Computed values

formula; symmetry; functional; phonon free energy F_ph(50 K) [meV/atom]; phonon free energy F_ph(100 K) [meV/atom]; phonon free energy F_ph(200 K) [meV/atom]; phonon free energy F_ph(298 K) [meV/atom]; phonon free energy F_ph(600 K) [meV/atom]; phonon free energy F_ph(1000 K) [meV/atom]
C2H8CaO6P2; C2/c; r2SCAN+rVV10; 181; 180; 173; 162; 106; -10
gadolinium gold oxide (Gd3AuO6); P-1; r²SCAN; 56; 53; 41; 20; -80; -271
La3AlCrSe7; P1; r2SCAN+rVV10; 26; 21; -2; -37; -185; -442
strontium platinum oxide (Sr2Pt3O9); I23; r²SCAN; 66; 64; 54; 37; -52; -225
thallium gallium iodide (TlGaI4); P21/c; r2SCAN+rVV10; 12; -1; -41; -92; -295; -625
Cu2Ga2Te3S; C2; r2SCAN+rVV10; 27; 22; 0.0; -34; -180; -433
palladium vanadium oxide (PdVO4); I41md; r²SCAN; 73; 72; 65; 51; -25; -181
FeIn(AsO4)2; I-4m2; r2SCAN+U; 73; 71; 62; 46; -40; -207
La2MnN3; Immm; r²SCAN; 51; 49; 37; 16; -86; -279
barium mercury sulfide (Ba2HgS3); Pnma; r2SCAN+rVV10; 25; 19; -6; -42; -196; -460
strontium copper rhodium oxide (Sr2CuRhO6); I4/m; r²SCAN; 53; 51; 40; 20; -81; -271
vaterite-type GdBO3; C2/c; r²SCAN; 92; 91; 84; 71; 2; -143
mercury zinc selenide (HgZnSe2); Pmn21; r2SCAN+rVV10; 21; 13; -16; -56; -223; -505
chromium tungsten oxide (CrWO3); P21/c; r2SCAN+U; 67; 66; 58; 42; -41; -207
K3HoSi2O7; P63/mcm; r²SCAN; 70; 68; 56; 37; -58; -238
Cu2MgGeSe4; I-42m; r²SCAN; 29; 24; 3; -30; -172; -420